optB86b-vdW on r2SCAN geometries run on titanium carbosilicide (No. 194), niobium diffusing interstitially (remark: not checked against measurements; a lower, disordered structure isn't counted) finished: Em in the (001) plane = 0.35 eV, transition-state solution energy of Nb, highest saddle, vs. elemental bulk Nb = 3.00 eV, relative energy of the true interstitial configuration, referenced to the most stable configuration with the atom on a host site = 0.05 eV, migration barrier for purely interstitial diffusion, without occupying a host lattice site = 0.98 eV